DFT results

At the DFT (PBE) level, Cs2NaLuH6 (space group Fm-3m, #225) shows a bulk modulus of 17 GPa.
At the hybrid DFT (HSE06) level, Rb2AgAu (space group Fm-3m, #225) shows a theoretical band gap of 0.0 eV.